Calculated properties

Ta2Pt (space group I4/mmm), (101) surface, 13.7 Å film; vdW-DF-C09 (remark: doubtful: it includes the strain energy of another functional's geometry); γ_surf 3.15 J m⁻²
YB2C (space group Pbam), (010) surface, 13.6 Å film; HSE06 (remark: doubtful: it includes the strain energy of another functional's geometry); γ_surf 2.89 J m⁻²